Formula & Space group & System & Method & Tr(κ$_L$)/3 at 300 K (BTE, ML interatomic potential) [W/(m K)] & Highest principal lattice thermal conductivity at 300 K from the Peierls–Boltzmann equation with a machine-learned force field [W/(m K)] & LTC in the most thermally resistive direction at 300 K from the phonon Boltzmann equation with MLIP force constants [W/(m K)] & Ratio of κ$_L$ along the most conductive direction to that along the least conductive at 300 K (Boltzmann transport, ML interatomic potential) & Average isotopically pure lattice thermal conductivity at 300 K (BTE, machine-learning potential) [W/(m K)] & Phonon ⟨Γ/ω⟩ at 300 K (MLIP, BTE) [%] \\
\hline
cubic CdSrSi & F$\bar{4}$3m, No. 216 & temperature: 300 & Boltzmann equation in PET-MAD, on a structure that the potential relaxed and DFT didn't & 1.67 & 1.67 & 1.67 & 1.00 & 1.69 & 4.67 \\
Mg2SeS & P3m1 & temperature: 300 & Boltzmann equation in PET-MAD, on a structure that the potential relaxed and DFT didn't & 19.62 & 21.67 & 15.53 & 1.40 & 21.01 & 0.71 \\
tetragonal SnMnCdO$_4$ & P4$_1$22, No. 91 & temperature: 300, grain: 50 & Boltzmann equation in PET-OMat, on a structure that the potential relaxed and DFT didn't & 6.90 & 8.03 & 6.33 & 1.27 & 6.96 & 2.10 \\
trigonal Os$_2$Ba$_4$Na$_2$KH$_{15}$ & P$\bar{3}$m1, No. 164 & temperature: 300 & Boltzmann equation in PET-MAD, on a structure that the potential relaxed and DFT didn't & 2.79 & 3.28 & 1.80 & 1.82 & 2.82 & 4.74 \\
monoclinic BiInRbCs$_2$As & C2/m, No. 12 & temperature: 300 & Boltzmann equation in PET-MAD, on a structure that the potential relaxed and DFT didn't & 0.32 & 0.40 & 0.24 & 1.68 & 0.32 & 4.67 \\
TiNI & Pmmn & temperature: 300 & Boltzmann equation in PET-MAD, on a structure that the potential relaxed and DFT didn't & 10.36 & 15.14 & 1.30 & 11.62 & 10.39 & 1.90 \\
Ag2MgSnTe4 & I-4 & temperature: 300 & Boltzmann equation in PET-MAD, on a structure that the potential relaxed and DFT didn't & 1.33 & 1.35 & 1.29 & 1.04 & 1.34 & 3.78 \\
CoIrAs6 & C2/m & temperature: 300, grain: 50 & Boltzmann equation in PET-MAD, on a structure that the potential relaxed and DFT didn't & 16.34 & 16.74 & 15.86 & 1.06 & 16.36 & 0.26 \\
tetragonal AlBe$_4$KAs$_2$P$_2$ & I$\bar{4}$m2, No. 119 & temperature: 300 & Boltzmann equation in PET-MAD, on a structure that the potential relaxed and DFT didn't & 5.70 & 7.76 & 1.57 & 4.93 & 5.74 & 4.82 \\
trigonal CaAs$_2$O$_6$ & P$\bar{3}$1m, No. 162 & temperature: 300 & Boltzmann equation in PET-MAD, on a structure that the potential relaxed and DFT didn't & 17.64 & 22.49 & 7.94 & 2.83 & 17.80 & 0.90 \\
rhombohedral AlScB$_2$O$_6$ & R$\bar{3}$, No. 148 & temperature: 300 & Boltzmann equation in PET-MAD, on a structure that the potential relaxed and DFT didn't & 19.49 & 19.82 & 18.82 & 1.05 & 19.66 & 0.91 \\
Ga3AlN4 & Pmn21 & temperature: 300 & Boltzmann equation in PET-MAD, on a structure that the potential relaxed and DFT didn't & 121.87 & 122.54 & 120.69 & 1.02 & 130.14 & 0.34 \\